Calculated properties

Compound; Symmetry; System; Theory; Remark; Result
α-Al2O3; -; Hf_Al–V_Al complex, charge +1, spin 3/2, about C1 symmetry, nucleus: O with 3 Al at 1.84 to 2.00 Å, 3.06 Å from the atom with the most spin; r2SCAN on HSE06 geometries; the ground state is unsure; "e²qQ/h for ¹⁷O -10.4 MHz; integrated spin magnetization in the atom's Voronoi volume 0.665 electrons"
BN; F-43m; vacancy of B, net spin 2 μB at charge -1 and 1 μB at charge -2; DFT-HSE06; such values missed their lab check; photoluminescence linewidth at 0 K for recombination of a valence-band hole with the defect in charge state -2 0.54 eV
m-ZrO2(010) with TiN(001) top and bottom electrodes; -; "Al on N's site (2.4 Å into the monoclinic ZrO2(010) from the electrode's outer plane; nearest its centre are Al at 0.0 Å, O at 1.8 Å and O at 1.9 Å) in a stack"; PBEsol on r2SCAN geometries; "atoms' shifts narrowly missed their lab check; one small model of the interface; the stack has a lower, rebuilt form; includes a wider rearrangement of the stack; atoms move off their sites; the stack's own moments are left out"; "initial-state contribution to the defect-induced O 1s binding-energy shift of an atom 1.8 Å from the defect's center -0.51 eV; defect-induced O 1s BE shift without final-state effects (one atom 1.9 Å from the defect center, 3rd highest signed value of the 3 site types there) 0.53 eV; change in O 1s binding energy on introducing the defect (initial-state model, single-atom value, 2nd highest among 3 kinds of site 1.9 Å from the defect centre) 0.61 eV; defect-induced initial-state O 1s binding-energy shift for one atom 1.9 Å from the defect center (highest value among 3 site types at that distance) 0.67 eV; initial-state contribution to the defect-induced O 1s binding-energy shift of an atom 2.0 Å from the defect's center 0.09 eV; initial-state Zr 3d core-electron binding energy shift (ΔCEBE) induced by the defect on one atom lying 2.9 Å from its centre, the lower in value of 2 classes at that radius -0.60 eV"
Ta2C; P-3m1; Cr migration by the vacancy mechanism, on Ta's site, paired with a vacancy of Ta; DFT-r2SCAN; -; "m_Cr, lowest-energy state 2.56 μ_B; relaxation volume in the lowest-energy state -5.1 Å^3; nearest chromium-carbon separation in the lowest-energy state 2.11 angstrom"